Task: estimate the RPBE on r²SCAN+rVV10 geometries result for the short-circuited Ru(0001)/Pca2_1-Hf0.5Zr0.5O2(111)/Ru(0001) heterostructure (6 cation monolayers, chemically ordered alloy, epitaxially strained hcp Ru, ideal abrupt monodomain, nonpolar reference cubic fluorite, Al substituted for the electrode metal in the plane next to the film at the top interface, P pointing toward the bottom, away from the top interface) (remark: not checked against measurements).
Answer: shift of the top interface's electron barrier from the unmodified interface's -0.60 eV